Calculated properties

RPBE ΔSCF on r2SCAN+rVV10 geometries run on bare Mo(110), C atom (bonded to 3 H and S) of intact adsorbed MeSO3H, coverage 0.89 per nm² (remark: not checked against measurements; at best metastable, as a reacted form is lower; the hole is probably overscreened in this small cell; a charge-transfer final state, so the main line may lie higher) finished: core-level C 1s binding-energy shift (relative to C bonded to 3 H and S in gaseous MeSO3H, after adding the adsorbate-free surface's work function) = -0.48 eV
RPBE ΔSCF on r2SCAN+rVV10 geometries run on clean Co(0001) surface, C atom (in C10H9Ru; bonded to H, 2 C and Ru; one of 9 alike) of reacted RuCp2 (split into C10H9Ru (on Co) and H (on Co)), coverage = 1.19/nm2 (remark: not checked against measurements; other products may be lower; the hole is probably overscreened in this small cell; a charge-transfer final state, so the main line may lie higher) finished: C 1s CLS (reference: C bonded to H, 2 C and Ru in RuCp2 gas, adsorbate-free surface WF added) = -0.23 eV
PBEsol ΔSCF on r2SCAN+rVV10 geometries run on hydroxylated monoclinic HfO2 (-111) facet with 2.3 terminal OH and 2.3 μ-OH groups per nm², C atom (bonded to 2 O and C) of intact adsorbed EtCOOH, coverage = 0.76/nm2 (remark: not checked against measurements; at best metastable, as a reacted form is lower; less sure, as electrons probably drifted into a level that the hole pulls down) finished: core-level C 1s binding-energy shift (relative to C bonded to 2 O and C in gaseous EtCOOH) = -0.89 eV
HSE06 ΔSCF on r2SCAN+rVV10 geometries run on bare a-InGaZnO4, C atom (bonded to 2 H and 2 C) of intact adsorbed (3-dimethylaminopropyl)dimethylindium, coverage = 0.86/nm2 (remark: not checked against measurements; one small patch, and a learned potential made the glass; partly dissociated, with a bond stretched by over 18%; at best metastable, as a reacted form is lower) finished: core-level C 1s binding-energy shift (relative to C bonded to 2 H and 2 C in gaseous InMe2(dmp)) = 0.48 eV
r2SCAN ΔSCF on r2SCAN+rVV10 geometries run on bare β-Ga2O3(010), C atom (in C5HF6O2; bonded to O and 2 C, and to O of the surface) of reacted hexafluoroacetylacetone (enol) (split into C5HF6O2 (on Ga and O) and H (on O)), coverage 0.73 per nm² (remark: not checked against measurements; the surface is metastable, as it has a lower form; other products may be lower) finished: chemical shift in C 1s binding energy against C bonded to O and 2 C in gaseous 1,1,1,5,5,5-hexafluoro-2,4-pentanedione (bonds of 1.23, 1.43 and 1.54 Å to heavy atoms) = -0.27 eV, initial-state part of the C 1s shift (relative to C bonded to O and 2 C in gaseous Hhfac, 1.23, 1.43 and 1.54 Å from its heavy neighbours) = 1.01 eV, final-state (screening) part of the C 1s shift (relative to C bonded to O and 2 C in gaseous Hhfac, 1.23, 1.43 and 1.54 Å from its heavy neighbours) = -1.28 eV
r2SCAN ΔSCF on HSE06 geometries run on SiO2 on the polar faces of 4H-SiC, C atom (bonded to 1 C at 1.66 Å and 3 Si at 1.92 to 1.93 Å; bonded to the added C; 5.8 Å into the 4H-SiC from the interface at the C face (000-1) of 4H-SiC) at C on Si's site (charge 0; 6.4 Å into the 4H-SiC from the interface at the C face (000-1) of 4H-SiC) in a stack (remark: atoms' shifts narrowly missed their lab check; one small model of the interface) finished: C 1s chemical shift relative to the same atom in the absence of the defect = 0.66 eV
PBEsol ΔSCF on r2SCAN+rVV10 geometries run on pristine RuAl (110) facet, C atom (bonded to 2 H and 2 C; C-C 1.48 to 1.52 Å) of intact adsorbed Ru(EtCp)2, coverage = 1.00/nm2 (remark: not checked against measurements; partly dissociated, with a bond stretched by over 18%; at best metastable, as a reacted form is lower) finished: core-level C 1s binding-energy shift (relative to C bonded to 2 H and 2 C in gaseous Ru(EtCp)2, after adding the adsorbate-free surface's work function) = -0.54 eV
PBEsol ΔSCF on r2SCAN+rVV10 geometries run on hydroxylated α-cristobalite SiO2(101) (single silanols, 4.9 OH/nm²), C atom (in C4H8O; bonded to 2 H and 2 C; one of 2 alike) of reacted butanal (turned into C4H9O2 (with OH from the slab, on Si)), coverage = 0.61/nm2 (remark: not checked against measurements; other products may be lower) finished: core-level C 1s binding-energy shift (relative to C bonded to 2 H and 2 C in gaseous butanal, 1.52 and 1.52 Å from its heavy neighbours) = -0.79 eV
r2SCAN ΔSCF on r2SCAN+rVV10 geometries run on pristine AlN (10-10) facet, C atom (bonded to H, 2 C and Ru; one of 5 alike) of intact adsorbed RuCp2, coverage = 1.08/nm2 (remark: not checked against measurements; partly dissociated, with a bond stretched by over 18%) finished: core-level C 1s binding-energy shift (relative to C bonded to H, 2 C and Ru in gaseous RuCp2) = 0.68 eV, initial-state part of the C 1s shift (relative to C bonded to H, 2 C and Ru in gaseous RuCp2) = 1.91 eV, final-state (screening) part of the C 1s shift (relative to C bonded to H, 2 C and Ru in gaseous RuCp2) = -1.23 eV
PBEsol ΔSCF on r2SCAN+rVV10 geometries run on clean W(110) surface, C atom (in C6H5CoO; bonded to H, 2 C and Co; one of 5 alike) of reacted CoCp(CO)2 (split into C6H5CoO (on W) and CO (on W)), coverage = 0.88/nm2 (remark: not checked against measurements; other products may be lower) finished: core-level C 1s binding-energy shift (relative to C bonded to H, 2 C and Co in gaseous CoCp(CO)2, after adding the adsorbate-free surface's work function) = -1.46 eV
r2SCAN ΔSCF on r2SCAN+rVV10 geometries run on pristine NiAl (110) facet, C atom (bonded to 3 H and C) of intact adsorbed EtSH, coverage = 1.08/nm2 (remark: not checked against measurements; the hole is probably overscreened in this small cell; a charge-transfer final state, so the main line may lie higher) finished: core-level C 1s binding-energy shift (relative to C bonded to 3 H and C in gaseous EtSH, after adding the adsorbate-free surface's work function) = -0.15 eV, final-state (screening) part of the C 1s shift (relative to C bonded to 3 H and C in gaseous EtSH, after adding the adsorbate-free surface's work function) = -1.41 eV
r2SCAN ΔSCF on r2SCAN+rVV10 geometries run on beta-Si3N4 (0001) (clean surface), C atom (in C2H5; bonded to 2 H and C, and to Si of the surface) of reacted ZnEt2 (split into C2H5Zn (on N and Si) and C2H5 (on Si)), coverage = 0.67/nm2 (remark: not checked against measurements; the surface is metastable, as it has a lower form; other products may be lower) finished: core-level C 1s binding-energy shift (relative to C bonded to 2 H, C and Zn in gaseous ZnEt2) = -0.47 eV, initial-state part of the C 1s shift (relative to C bonded to 2 H, C and Zn in gaseous ZnEt2) = 0.49 eV, final-state (screening) part of the C 1s shift (relative to C bonded to 2 H, C and Zn in gaseous ZnEt2) = -0.96 eV
HSE06 ΔSCF on r2SCAN+rVV10 geometries run on F/a-Al2O3 at 7.2 F atoms nm⁻², C atom (bonded to 3 H, and to Al of the surface) of intact adsorbed AlMe3, coverage = 0.90/nm2 (remark: not checked against measurements; one small patch, and a learned potential made the glass; the surface is metastable, as it has a lower form; partly dissociated, with a bond stretched by over 18%; at best metastable, as a reacted form is lower; a bond of the surface opens) finished: shift in C 1s binding energy from that of C bonded to 3 H and Al in gaseous trimethylaluminum (TMA) = 1.13 eV
PBEsol ΔSCF on r2SCAN+rVV10 geometries run on Si(111), with one H on each top Si atom, C atom (in C9H24HfN3; bonded to 3 H and N; one of 3 alike) of the adsorbed product of the step Si-H* + Hf(NEtMe)4 → Si-Hf(NEtMe)3* + HNEtMe, coverage 0.87 per nm² (remark: not checked against measurements; the product may have lower forms) finished: C 1s BE shift with respect to C attached to 3 H and one N in gas-phase tetrakis(ethylmethylamino)hafnium = -0.12 eV
r2SCAN ΔSCF run on ordered Hf0.5Zr0.5O2 in #7, defect pair of a carbon atom occupying an oxygen lattice site and an oxygen vacancy, polar orthorhombic phase, Hf and Zr in alternate (001) planes, charge +2, on the O site with 2 Hf at 2.04 to 2.14 Å and 1 Zr at 2.17 Å and the O site with 2 Zr at 2.03 to 2.16 Å and 1 Hf at 2.13 Å, atom: C with 1 O at 1.57 Å, 1 Zr at 2.17 Å and 2 Hf at 2.17 to 2.32 Å, part of the defect (remark: such values missed their lab check) finished: C 1s core-level binding energy shift relative to substitutional C on the O site in charge state -2 = 3.17 eV, initial-state contribution to the C 1s core-level shift relative to substitutional C on the O site in charge state -2 = 3.01 eV, final-state contribution to the C 1s core-level shift relative to C on the O site in charge state -2 = 0.16 eV
PBEsol ΔSCF on r2SCAN+rVV10 geometries run on clean Ta(110) surface, C atom (in C2H3O; bonded to O and C, and to 3 Ta of the surface) of reacted acetic acid (split into C2H3O (on Ta) and OH (on Ta)), coverage = 0.81/nm2 (remark: not checked against measurements; other products may be lower) finished: C 1s binding energy shift with respect to C bound to 2 O and another C in gaseous AcOH (adsorbate-free surface's work function added) = -5.38 eV
PBEsol ΔSCF on r2SCAN+rVV10 geometries run on clean Rh(111) surface, C atom (in C6H18HfN3; bonded to 3 H and N; C-N 1.47 Å; one of 5 alike) of the adsorbed product of the step Hf(NMe2)4 → Hf(NMe2)3* + NMe2*, coverage = 1.01/nm2 (remark: not checked against measurements; the product may have lower forms) finished: C 1s core-level shift relative to C bonded to 3 H and N in gas-phase Hf(NMe2)4 (adsorbate-free surface's work function added) = -0.43 eV
r2SCAN ΔSCF on r2SCAN+rVV10 geometries run on clean Si-Co-Si trilayer-terminated CoSi2(111), C atom (bonded to 3 H and Pt; 6.3 Å above the adsorbate-free surface's top heavy atom) of intact adsorbed Pt(MeCp)Me3, coverage = 0.91/nm2 (remark: not checked against measurements; a charge-transfer final state, so the main line may lie higher) finished: C 1s XPS chemical shift vs. C bonded to 3 H and Pt in gas-phase (MeCp)PtMe3 (adsorbate-free surface work function added) = 0.19 eV, final-state (screening) part of the C 1s shift (relative to C bonded to 3 H and Pt in gaseous Pt(MeCp)Me3, after adding the adsorbate-free surface's work function) = -2.03 eV
RPBE ΔSCF on r2SCAN+rVV10 geometries run on clean Ru(0001) surface, C atom (bonded to 2 H and O, and to Ru of the surface) of intact adsorbed HCHO, coverage = 0.99/nm2 (remark: not checked against measurements) finished: C 1s CLS (reference: C bonded to 2 H and O in HCHO gas, WF of the adsorbate-free surface added) = -5.37 eV
HSE06 ΔSCF on r2SCAN geometries run on monoclinic ZrO2 in #14, defect pair of a carbon atom occupying an oxygen lattice site and a carbon atom occupying an oxygen lattice site, charge +2, on the O site with 3 Zr at 2.05 to 2.16 Å, atom: C with 1 C at 1.25 Å and 3 Zr at 2.38 to 2.72 Å, part of the defect (remark: such values missed their lab check) finished: C 1s BE shift referenced to the C_i defect with charge +4 = -8.31 eV
r2SCAN ΔSCF on r2SCAN+rVV10 geometries run on bare (001) surface of C54-TiSi2, C atom (bonded to 2 H, C and Ga, and to Ti of the surface) of intact adsorbed GaEt3, coverage = 0.64/nm2 (remark: not checked against measurements; the thin slab distorts; the surface is metastable, as it has a lower form; at best metastable, as a reacted form is lower) finished: core-level C 1s binding-energy shift (relative to C bonded to 2 H, C and Ga in gaseous GaEt3, after adding the adsorbate-free surface's work function) = -1.61 eV, initial-state part of the C 1s shift (relative to C bonded to 2 H, C and Ga in gaseous GaEt3, after adding the adsorbate-free surface's work function) = 0.85 eV, final-state (screening) part of the C 1s shift (relative to C bonded to 2 H, C and Ga in gaseous GaEt3, after adding the adsorbate-free surface's work function) = -2.46 eV
PBEsol ΔSCF on r2SCAN+rVV10 geometries run on clean Pt(111) surface, C atom (in C9H9O3Ru; bonded to O and Ru) of the adsorbed product of the step Ru(dmbd)(CO)3 → C9H9O3Ru* + H* (Ru(dmbd)(CO)3 dissociates at a C-H bond of one of the diene's methyls; dmbd = 2,3-dimethylbutadiene), coverage = 0.94/nm2 (remark: not checked against measurements; the program warned about the relaxation's electronic state; the product may have lower forms) finished: C 1s core-level shift (CLS), vacuum-referenced by adding the adsorbate-free surface's work function, from the C with bonded neighbors O and Ru in gaseous Ru(dmbd)(CO)3 = -0.78 eV
HSE06 ΔSCF on r2SCAN+rVV10 geometries run on hydrogen-passivated Si0.5Ge0.5(100)-2×1 surface (one H on each dimer atom), C atom (in C2H6N; bonded to 3 H and N; one of 2 alike) of reacted Sn(NMe2)4 (split into C6H18N3Sn (on Ge) and C2H6N (on Si)), coverage = 0.82/nm2 (remark: not checked against measurements; one random arrangement of the alloy; other products may be lower) finished: C 1s core-level shift (CLS) referenced to C with 3 H and one N as bonded neighbors in the isolated Sn(NMe2)4 molecule = -1.20 eV